First-principles data

crystal, space group, system, functional, result
MnSeF, P3m1, -, r2SCAN+rVV10, density of states within about 0.2 eV of the Fermi level 0.324 states/eV per atom; mean Fermi velocity 3.211 10⁵ m/s; spin polarisation near the Fermi level 99.99 %; largest spin moment on one atom 3.991 μB
Au₄In₃Sn₂Sb, P3m1, "neutral vacancy on the indium sublattice (site 1 of 3), cell size N_atoms = 30", PBEsol, density of states within about 0.4 eV of the Fermi level 0.396 states/eV per atom
RbGaSbH, P3m1, -, r²SCAN, volume 26.4 Å³/atom
ZrSnSSe₃, Pmn2₁, "ultrathin sheet, 2L", HSE06+D3(BJ), theoretical smallest direct gap 1.109 eV